DFT results

| compound | space group | case | functional | remark | result | measured |
|---|---|---|---|---|---|---|
| rhombohedral Hf4S7Se | R3m, No. 160 | - | DFT-LDA | - | calculated E_g^dir 0.468 eV | - |
| ZrAgZnC2 | I-4m2 | - | GGA-PBE | - | unit cell dimension a 4.057 angstrom; unit cell dimension c 11.63 angstrom; density 5.004 g/cm³; nearest-neighbor distance averaged over all atoms 2.130 angstrom; shortest bond length from C to its first coordination sphere 2.092 angstrom; first-shell C bond distance (max.) 2.187 angstrom | - |
| wurtzite GaN | P63mc | +1% biaxial strain in the (0001) plane | GFN1-xTB (tight binding) | - | strain energy 1.710 meV/atom; mean in-plane stress (negative in compression) 2.091 GPa | - |
| Cs2Zn3CrP4 | C222 | - | GGA-PBE | - | unit cell dimension a 5.752 angstrom; lattice constant b 14.81 angstrom; unit cell dimension c 5.744 angstrom | - |
| Al2AsSb | P-4m2 | -3% uniaxial strain along [100] | DFT-LDA | - | harmonic mean of the directional hole effective masses 0.200 mₑ; strain energy 7.566 meV/atom; longitudinal stress in uniaxial tension (+) or compression (−) -3.196 GPa | - |
| cubic LiPtAuGa | F-43m, No. 216 | - | DFT-LDA | - | atomic volume 14.6 A^3/atom | - |
| CrNbN2 | R-3m | at 15 GPa | r²SCAN | doubtful: it relaxed to a cell whose proportions differ from the given one's by over 8% | DOS near E_F (about ±0.2 eV) 0.486 states/eV per atom; average electron speed at the Fermi level 4.352 10⁵ m/s; spin polarization near E_F 39.28 %; largest local magnetic moment (spin contribution) 2.630 Bohr magnetons | - |
| Ga7N6As | R3m | - | GGA-PBE | - | atomic volume 13.1 A^3/atom | - |
| tetragonal Hf2Ti2VN5 | I4/mmm, No. 139 | +2% isotropic strain within the (001) plane | GGA-PBEsol | - | atomic volume 10.4 A^3/atom | - |
| Cd4ZnTe5 | R3m | - | PET-MAD-S 1.6 (machine-learned potential) | - | lowest zone-center optical phonon frequency (negative if imaginary) 18.18 cm-1 | - |
| trigonal Cu3ZnS4 | P3m1, No. 156 | - | MACE-MPA-0 (machine-learned potential) | - | lowest zone-center optical phonon frequency (negative if imaginary) 48.64 cm-1 | - |
| Y2ScAlN4 | P2/m | - | PET-OMAD-S (machine-learned potential) | - | lowest zone-center optical phonon frequency (negative if imaginary) -42.16 cm-1 | - |
| cubic cesium tin tribromide | Pm-3m, No. 221 | -1% isotropic strain within the (110) plane | GLLB-SC | - | harmonic mean of the directional hole effective masses 0.078 mₑ | - |
| tetragonal Ca2PbSnO6 | I4/m, No. 87 | at p = 6 GPa | AM05 | - | atomic volume 13.0 A^3/atom | - |
| rhombohedral Ga4P2AsSb | R3m, No. 160 | - | GFN1-xTB (tight binding) | without LO-TO splitting | top zone-centre optical mode 330 cm-1 | - |
| orthorhombic Na3PS2Se2 | Fmm2, No. 42 | - | PET-OMAD-S (machine-learned potential) | without LO-TO splitting | top zone-centre optical mode 526 cm-1 | - |
| tetragonal TiMoAl6 | P4/mmm, No. 123 | -3.6% isotropic strain within the (001) plane | PET-OMAD-S (machine-learned potential) | - | strain energy 38.84 meV/atom; mean in-plane stress (negative in compression) -12.45 GPa | - |
| trigonal Ge2SbInTe5 | P3m1, No. 156 | cell parameters taken from Ge2SbGaTe5 | rev-vdW-DF2 | - | nearest-neighbor distance averaged over all atoms 2.941 angstrom; mean In-site bond distance (CN = 6) 2.998 angstrom | - |
| tetragonal SnCuPF | P4/mmm, No. 123 | +4.5% [001]/[100] shear strain | GGA-PBE | - | calculated electronic band gap 0.00 eV | - |
| trigonal W2Mo2S3Se5 | P3m1, No. 156 | -1.5% isotropic strain within the (0001) plane | PBE+D3(BJ) | - | average electron effective mass 0.49 mₑ | - |
| hexagonal AlBN2 | P-6m2, No. 187 | at p = 3 GPa | PBE+D3 | - | calculated electronic band gap 2.09 eV | - |
| cubic LiBaPrTeO6 | F-43m, No. 216 | - | GGA-PBE | - | atomic volume 13.0 A^3/atom | - |
| NiO | - | sheet, -2.4% uniaxial strain in its plane, at right angles to a shortest lattice vector | GGA-PBEsol | - | DOS near E_F (about ±0.2 eV) 0.750 states/eV per atom; spin polarization near E_F -30.04 %; largest local magnetic moment (spin contribution) 0.781 Bohr magnetons; strain energy 8.382 meV/atom; 2D uniaxial stress σ (positive in tension) -2.893 N/m | - |
| tetragonal Fe3Co2Ni | P4/mmm, No. 123 | -3% isotropic strain within the (001) plane | PET-OMat-S (machine-learned potential) | - | strain energy 2.735 meV/atom; mean in-plane stress (negative in compression) -0.467 GPa | - |
| monoclinic Pt2GeSi | P2_1/m, No. 11 | - | optB88-vdW | - | DOS near E_F (about ±0.2 eV) 0.266 states/eV per atom | - |
| beta-sodium hexafluoroarsenate(V) | - | cell parameters taken from NaPF6 | GGA-PBEsol | - | average electron effective mass 0.91 mₑ | - |
| HT-clinoenstatite magnesium metasilicate | - | +0.75% isotropic strain within the (001) plane | GGA-PBE | - | calculated E_g^dir 4.717 eV | unstrained MgSiO3 (enstatite, Pbca): band gap 8.8 eV (300 K, normal-incidence specular reflectance) |
| trigonal Cd3SSeTe | P3m1, No. 156 | - | r²SCAN | - | harmonic mean of the directional hole effective masses 0.240 mₑ | - |
| AlBNP | P-6m2 | +3% uniaxial strain along [11-20], other dimensions held | PBE+D3(BJ) | - | nearest-neighbor distance averaged over all atoms 1.841 angstrom; shortest bond length from B to its first coordination sphere 1.838 angstrom; first-shell B bond distance (max.) 1.857 angstrom | - |
| rhombohedral Sn4Si | R-3m, No. 166 | - | GGA-PBEsol | - | Hill-averaged shear modulus G_H 24.16 GPa; Hill-averaged Young's modulus 61.93 GPa; elastic stiffness coefficient c11 81.14 GPa; elastic stiffness coefficient c12 34.38 GPa; elastic stiffness coefficient c13 25.84 GPa; elastic stiffness coefficient c33 90.52 GPa | - |
| KBiCl4 | - | two-dimensional structure | GGA-PBE | - | conduction band minimum below the vacuum level 4.66 eV | - |
| trigonal SiSSe | P3m1, No. 156 | - | optB88-vdW | - | Hill-averaged shear modulus G_H 27.79 GPa; Hill-averaged Young's modulus 68.65 GPa; elastic stiffness coefficient c11 166.8 GPa; elastic stiffness coefficient c12 41.45 GPa; elastic stiffness coefficient c13 10.72 GPa | - |